First-principles data

| crystal | symmetry | theory | minimum manganese–bromine bond distance d$_{min}$ [angstrom] | minimum yttrium–bromine bond distance d$_{min}$ [angstrom] | minimum indium–bromine bond distance d$_{min}$ [angstrom] |
|---|---|---|---|---|---|
| YMnInBr6 | P-31c | r2SCAN+U+rVV10 | 2.70 | 2.79 | 3.23 |